## KLiNb2O6 (R3)
DFT (LDA) results
ΔH_f: -2.9 eV/atom

## HfMoS4 (Cmmm, orthorhombic)
DFT-PBEsol results
ΔH_f: -0.9 eV/atom

## LaN2OTa (Fmmm, orthorhombic)
DFT-PBEsol results
ΔH_f: -2.1 eV/atom

## ordered Hf0.25Ti0.75S2 (P-4m2, tetragonal)
DFT-PBEsol results
remark: doubtful: it includes the strain energy of another functional's geometry
ΔH_f: -1.1 eV/atom